MnIn31As31Se in Cm / r2SCAN+rVV10 / theoretical density: 5.56 g/cc / formation energy with respect to competing phases: 12 meV atom⁻¹ / energy of cohesion: 3.23 eV atom⁻¹ / total density of states (TDOS) at EF: 0.00 per eV per atom
La2CoHfO6 in P21/c / r2SCAN+U / formation energy with respect to competing phases: -5 meV atom⁻¹